DFT results

r2SCAN on HSE06 geometries run on β-N4Si3, complex formed by the H interstitial and substitutional C on the N site (H(i)–C(N)), charge -1, spin 1/2, on the N site with 3 Si at a mean 1.74 Å, about Cs symmetry, nucleus: Si with 4 N at 1.70 to 1.73 Å, 3.12 Å from the atom with the most spin (remark: this charge is never the stable one; the isotropic part lacks core polarization) finished: isotropic hyperfine constant a(²⁹Si) = -134 MHz, silicon-29 dipolar hyperfine coupling constant (A∥ − A_iso)/2 = -6.10 MHz
r2SCAN on HSE06 geometries run on alpha-quartz O2Si, O interstitial (O(i)), charge -1, spin 1/2, about C1 symmetry, nucleus: Si with 5 O at 1.64 to 1.80 Å, 1.7 Å from the atom with the most spin (remark: the isotropic part lacks core polarization) finished: isotropic hyperfine constant a(²⁹Si) = 45.4 MHz, silicon-29 dipolar hyperfine coupling constant (A∥ − A_iso)/2 = -1.62 MHz
PBEsol on HSE06 geometries run on diamond cubic Si (space group Fd-3m), Al on Si's site next to Pt on Si's site, charge 0, spin 1/2, about C1 symmetry, nucleus: Si with 3 Si at 2.34 to 2.36 Å and 1 Pt at 2.35 Å, with the most spin (remark: the isotropic part lacks core polarization) finished: isotropic hyperfine constant a(²⁹Si) = -40.8 MHz, silicon-29 dipolar hyperfine coupling constant (A∥ − A_iso)/2 = -19.4 MHz
r2SCAN on HSE06 geometries run on 4H-CSi (space group P63mc), substitutional W on the Si site (W(Si)), 4H polytype, charge +1, spin 1/2, on the quasi-cubic site of Si, about Cs symmetry, nucleus: Si with 4 C at 1.87 to 1.88 Å, 3.14 Å from the atom with the most spin, mean of 2 alike (remark: the isotropic part lacks core polarization) finished: isotropic hyperfine constant a(²⁹Si) = -62.0 MHz, silicon-29 dipolar hyperfine coupling constant (A∥ − A_iso)/2 = -4.03 MHz
PBEsol on HSE06 geometries run on orthorhombic N2OSi2 (space group Cmc21), substitutional Ti on the Si site (Ti(Si)), charge -2, spin 1, about C1 symmetry, nucleus: Si with 1 O at 1.64 Å and 3 N at 1.64 to 1.75 Å, 3.31 Å from the atom with the most spin (remark: this charge is never the stable one; the ground state is unsure; the isotropic part lacks core polarization) finished: isotropic hyperfine constant a(²⁹Si) = -37.8 MHz, silicon-29 dipolar hyperfine coupling constant (A∥ − A_iso)/2 = -0.69 MHz
r2SCAN on HSE06 geometries run on zinc-blende GeSi, H interstitial (H(i)), an ordered alloy, charge 0, spin 1/2, about C3v symmetry, nucleus: Si with 4 Ge at 2.40 to 2.42 Å, 2.41 Å from the atom with the most spin, mean of 3 alike (remark: this charge is never the stable one; probably depends on the cell's size; sensitive to the k-mesh; the isotropic part lacks core polarization) finished: isotropic hyperfine constant a(²⁹Si) = -2.77 MHz, silicon-29 dipolar hyperfine coupling constant (A∥ − A_iso)/2 = -2.23 MHz